DFT results

r2SCAN meta-GGA predicts that CaRh2In9 in P6/mmm, No. 191 has an optical dielectric constant (real part, 633 nm) of -9.2 and an imaginary part of the dielectric function at 633 nm of 32.
r2SCAN meta-GGA predicts that LiPb2PdO6 in P21/c has an optical dielectric constant (real part, 633 nm) of 7.9 and an imaginary part of the dielectric function at 633 nm of 3.2.
r2SCAN meta-GGA gives V6CN3 in R3, No. 146 an optical dielectric constant (real part, 633 nm) of -3.4 and an imaginary part of the dielectric function at 633 nm of 25.
r2SCAN meta-GGA gives Pd8InGa2 in C2/m, No. 12 an optical dielectric constant (real part, 633 nm) of -7.2 and an imaginary part of the dielectric function at 633 nm of 17.
r2SCAN meta-GGA gives La2Ga3Ge in P-6m2, No. 187 an optical dielectric constant (real part, 633 nm) of 2.0 and an imaginary part of the dielectric function at 633 nm of 18.
r2SCAN meta-GGA gives Cu6InGe in P-6m2, No. 187 an optical dielectric constant (real part, 633 nm) of -15 and an imaginary part of the dielectric function at 633 nm of 16.
r2SCAN meta-GGA gives HfZn2Si in P4/mmm, No. 123 an optical dielectric constant (real part, 633 nm) of 7.9 and an imaginary part of the dielectric function at 633 nm of 20.
r2SCAN+rVV10 gives Au2InGeTe4 in I-4 an optical dielectric constant (real part, 633 nm) of 11 and an imaginary part of the dielectric function at 633 nm of 12.
r2SCAN meta-GGA predicts that V2AuN in R-3m, No. 166 has an optical dielectric constant (real part, 633 nm) of 2.3 and an imaginary part of the dielectric function at 633 nm of 25.
r2SCAN meta-GGA gives Sc2VRu5Si2 in P4/mbm, No. 127 an optical dielectric constant (real part, 633 nm) of 13 and an imaginary part of the dielectric function at 633 nm of 30.
r2SCAN meta-GGA gives Mo2Ga4Al3 in C2/m, No. 12 an optical dielectric constant (real part, 633 nm) of 18 and an imaginary part of the dielectric function at 633 nm of 16.
r2SCAN meta-GGA gives Ca2CuAu7 in P-4m2, No. 115 an optical dielectric constant (real part, 633 nm) of -4.7 and an imaginary part of the dielectric function at 633 nm of 11.
r2SCAN+rVV10 predicts that BaSc2Sb2O in P4/mmm has an optical dielectric constant (real part, 633 nm) of 9.5 and an imaginary part of the dielectric function at 633 nm of 6.9.
r2SCAN meta-GGA gives MoCrRuPt in Pmmm an optical dielectric constant (real part, 633 nm) of -0.27 and an imaginary part of the dielectric function at 633 nm of 45.
r2SCAN meta-GGA predicts that La3Pd2Si3 in Cmcm, No. 63 has an optical dielectric constant (real part, 633 nm) of 3.4 and an imaginary part of the dielectric function at 633 nm of 14.
r2SCAN meta-GGA predicts that FeNi2Rh5 in I4/mmm, No. 139 has an optical dielectric constant (real part, 633 nm) of -23 and an imaginary part of the dielectric function at 633 nm of 33.